Formula	Space group	observed	Theory	Modulus of rigidity [GPa]	Tensile modulus [GPa]	Poisson's ratio ν	ρ [g/cm^3]	K [GPa]	AU
Zn8Se7S	F-43m	-	r²SCAN	30.7	79.8	0.30	5.15	66.5	0.81
Heusler Ru2HfSn	Fm-3m	-	r²SCAN	122	309	0.26	12.6	218	0.00
niobium molybdenum boride (NbMoB3)	Cmcm	-	r²SCAN	217	527	0.21	7.61	307	0.14
Ti3Ag2 intermetallic	I4/mmm	-	r²SCAN	35.6	96.9	0.36	6.96	118	2.8
BaZnO2	R-3m	-	r²SCAN	12.4	34.5	0.39	4.39	50.1	4.2
gallium titanium fluoride (GaTiF6)	P-1	-	r2SCAN+U	33.3	72.4	0.09	3.84	22.4	5.1
neodymium nickel boride (NdNi4B)	P6/mmm	-	r²SCAN	77.9	202	0.30	8.55	164	0.06
Y2RhIn8 intermetallic	P4/mmm	-	r²SCAN	35.2	90.6	0.29	7.73	70.7	0.05
Rh2MnPb intermetallic	Fm-3m	-	r²SCAN	51.3	140	0.36	12.1	168	2.1
Hf2WGa2 intermetallic	P4/mbm	-	r²SCAN	101	252	0.25	13	164	0.35
lautite (CuAsS)	-	CuAsS (lautite, Pna21): density 4.9 g/cm³ (measured)	r²SCAN	34.6	90.1	0.30	4.90	76.2	0.84
bismuth gallium oxide (Bi25GaO39)	P1	-	r²SCAN	31.0	76.7	0.24	9.16	48.3	0.60
lanthanum cobalt antimonide (LaCo2Sb2)	P4/nmm	-	r²SCAN	49.3	128	0.30	8.34	107	0.04
Ba8In2Ga intermetallic	C2/m	-	r²SCAN	9.3	23.0	0.24	4.60	14.3	0.43
manganese oxide (Mn3O4)	I41/a	Mn3O4 (I41/amd): bulk modulus 137.4 GPa; Mn3O4 (tetragonal, I41/amd): density 4.84 g/cm³ (298 K)	r2SCAN+U	52.4	142	0.35	4.85	159	0.62
Mg5Zn4Ga intermetallic	P4/mmm	-	r²SCAN	21.8	58.0	0.33	4.26	56.4	4.5